Simulation summary

Calculations on BaAlAgGe2 (space group No. 119) (at the lattice parameters of BaMgAgGe2) with HSE yield a theoretical electronic band gap of 0.00 eV.
With PET-MAD-S 1.6 (machine-learned potential), we obtain for Ru4RhAg (space group No. 187) an average volume per atom of 14.1 Å³/atom.
With HSE, we obtain for ZnCd2Se3 (space group No. 156) an a-axis lattice constant of 4.233 Å, a length of lattice vector c of 20.88 Å, a crystal density of 5.403 g/cm3, a mean NN distance of 2.562 Å, a shortest bond length from Cd to its first coordination sphere of 2.629 Å and a maximum distance from Cd to its first-shell neighbors of 2.655 Å.
Calculations on Au4Cu2Ga (space group I4/mmm) with GGA-PBEsol (remark: without LO-TO splitting) yield a highest phonon wavenumber at q = 0 (without LO–TO splitting) of 213 cm^-1.
Calculations on AlGa3S2Se4 (space group Cm) with HSE yield a formation energy of -0.79 eV atom⁻¹.
Calculations on CdGaSbS (space group No. 160) with GGA-PBEsol yield a formation energy of -0.37 eV atom⁻¹.
Calculations on Mg2Zn3S4Te (space group No. 160) (under biaxial strain of +1.5% in the (0001) plane, other dimensions fixed) with SevenNet-0 (machine-learned potential) yield a softest optical mode frequency at q = 0 (negative if unstable) of 19.37 cm^-1.
With HSE, we obtain for Zr3Si4C7 (space group No. 160) an average volume per atom of 12.8 Å³/atom.
With GGA-PBEsol, we obtain for Nb2Ge (space group No. 129) a formation energy of -0.42 eV atom⁻¹.
With PET-OMat-S (machine-learned potential), we obtain for SrNiCuZn (space group No. 160) a modulus of rigidity (Hill average) of 23.82 GPa, an E_VRH of 62.33 GPa, an elastic constant C11 of 123.2 GPa, an elastic constant C12 of 54.90 GPa, an elastic constant C13 of 19.10 GPa and an elastic constant C33 of 79.50 GPa.
Calculations on ZnS (space group No. 180) with PET-OMAD-S (machine-learned potential) (remark: doubtful: it includes the strain energy of another functional's geometry) yield a formation energy of -0.64 eV atom⁻¹. In the lab, ZnS (zinc blende, F-43m) shows a formation enthalpy of -203 kJ/mol, or -1.05 eV/atom (298 K).
Calculations on AlInAsSb (space group No. 160) with r²SCAN yield a softest optical mode frequency at q = 0 (negative if unstable) of 48.91 cm^-1, an average κ_L at room temperature of 20.71 W/m·K, a phonon thermal conductivity κ_ph in the plane normal to c at room temperature of 22.16 W/m·K, a lattice thermal conductivity in the c direction at room temperature of 17.80 W/m·K and an average lattice thermal conductivity of the isotopically pure crystal at room temperature of 20.86 W/m·K.